Simulation summary

isolated system of one neutral cobalt atom and one neutral zirconium atom, lowest-energy electronic solution found, vs. two non-interacting atoms by scalar-relativistic LDA (remark: not checked against measurements) → interatomic potential at 1.2 Å 28.08 eV, interatomic potential at 1.3 Å 13.32 eV, interatomic potential at 1.4 Å 4.428 eV, interatomic potential at 1.5 Å -0.733 eV, interatomic potential at 1.6 Å -3.600 eV, interatomic potential at 1.8 Å -5.754 eV
isolated system of one neutral lanthanum atom and one neutral tantalum atom, lowest-energy electronic solution found, vs. two non-interacting atoms by scalar-relativistic CCSD(T) (remark: not checked against measurements) → interatomic potential at 0.4 Å 8667.7 eV, interatomic potential at 0.7 Å 1340.7 eV, interatomic potential at 0.8 Å 793.5 eV, interatomic potential at 0.9 Å 488.4 eV, interatomic potential at 1 Å 307.7 eV
isolated system of one neutral tellurium atom and one neutral barium atom, lowest-energy electronic solution found, vs. two non-interacting atoms by scalar-relativistic Hartree-Fock (remark: not checked against measurements) → interatomic potential at 0.8 Å 816.7 eV, interatomic potential at 0.9 Å 527.9 eV, interatomic potential at 1 Å 347.8 eV, interatomic potential at 1.1 Å 236.0 eV, interatomic potential at 1.2 Å 164.6 eV, interatomic potential at 1.3 Å 117.0 eV
system of two uncharged Rb atoms in free space, lowest-energy electronic solution found, vs. two non-interacting atoms by scalar-relativistic PBE0 (remark: not checked against measurements) → interatomic potential at 0.3 Å 8704.5 eV, interatomic potential at 0.35 Å 5871.1 eV, interatomic potential at 0.4 Å 4069.1 eV, interatomic potential at 0.45 Å 2943.5 eV, interatomic potential at 0.5 Å 2196.4 eV, interatomic potential at 0.6 Å 1182.2 eV
isolated system of one neutral chlorine atom and one neutral yttrium atom, lowest-energy electronic solution found, vs. two non-interacting atoms by scalar-relativistic Hartree-Fock (remark: not checked against measurements) → interatomic potential at 1.8 Å 2.067 eV, interatomic potential at 2 Å -1.986 eV, interatomic potential at 2.2 Å -3.691 eV
isolated system of one neutral iron atom and one neutral niobium atom, lowest-energy electronic solution found, vs. two non-interacting atoms by scalar-relativistic MP2 (remark: not checked against measurements; less sure, as one determinant describes the pair poorly) → interatomic potential at 1.1 Å 48.91 eV
isolated system of one neutral aluminum atom and one neutral tungsten atom, lowest-energy electronic solution found, vs. two non-interacting atoms by scalar-relativistic PBE0 (remark: not checked against measurements; lacks spin-orbit coupling, which matters here) → interatomic potential at 1.5 Å 13.43 eV, interatomic potential at 1.6 Å 8.753 eV, interatomic potential at 1.8 Å 3.158 eV, interatomic potential at 2 Å 0.256 eV, interatomic potential at 2.2 Å -1.027 eV, interatomic potential at 2.4 Å -1.777 eV
isolated system of one neutral scandium atom and one neutral gold atom, lowest-energy electronic solution found, vs. two non-interacting atoms by scalar-relativistic LDA (remark: not checked against measurements) → interatomic potential at 1.3 Å 36.91 eV, interatomic potential at 1.4 Å 22.64 eV, interatomic potential at 1.5 Å 13.35 eV, interatomic potential at 1.6 Å 7.352 eV, interatomic potential at 1.8 Å 0.568 eV, interatomic potential at 2 Å -2.325 eV